Simulation summary

We ran SevenNet-l3i5 (machine-learned potential) on HfZr3V2Re6 (space group P3m1) and found that its VRH shear modulus G is 10.55 GPa, its isotropic Young's modulus in the Voigt–Reuss–Hill (VRH) scheme is 31.17 GPa, its ω_max(Γ) of the simulation cell is 330.6 cm⁻¹, its enthalpy of mixing ΔH_mix from the P63/mmc end members Hf2VRe3 and Zr2VRe3 is -0.428 meV per atom and its isotropic Poisson ratio (VRH) is 0.478.